TlGeTaS$_{5}$ in P$\bar{1}$ | r2SCAN | electrons per atom (filled shells, Tl 6s): 1.9 | band centre from the valence band top (filled shells, Tl 6s): -3.87 eV | electrons per atom (filled shells, Tl 6p): 0.8 | electrons per atom (filled shells, Ge 4s): 1.2 | band centre from the valence band top (filled shells, Ge 4s): -9.64 eV | electrons per atom (filled shells, Ge 4p): 2.2
LaPd$_{2}$Al$_{4}$Si in P4/nmm | r2SCAN | reflectance (450 nm): 48 % | reflectance (550 nm): 47 % | reflectance (633 nm): 48 % | reflectance (650 nm): 48 %
YbBiBr$_{6}$ in R3 | r2SCAN+rVV10 | electron density of states mass: 13 m_e | effective density of conduction states at 300 K: 1.1e+21 per cm³ | distance to the next conduction band of its spin: 3.65 eV | hole mass: 2.3 m_e | hole density of states mass: 6.2 m_e | effective density of valence states at 300 K: 3.9e+20 per cm³
ordered BaSn$_{2.5}$Ge$_{0.5}$ in I4mm | r2SCAN | elastic constant (C11): 62.3 GPa | elastic constant (C12): 29.9 GPa | elastic constant (C13): 18.4 GPa | elastic constant (C33): 50.5 GPa | elastic constant (C44): 15.0 GPa | elastic constant (C66): 8.2 GPa